Calculated properties

r2SCAN+D3(BJ) gives the (001) surface of triclinic Cu3Nb2O8 in P-1 (d_slab = 11.5 Å) (remark: not the ground state) an ionisation energy of 7.55 eV.